Q: What does r²SCAN give for ScZrNi2 (P4/mmm)?
A: The density is 6.529 g/cm³, the mean distance to the nearest neighbour is 2.735 Å, the lattice constant a is 3.193 Å, the lattice constant c is 6.325 Å and the mean distance from the Ni site to its 8 nearest neighbours is 2.757 Å.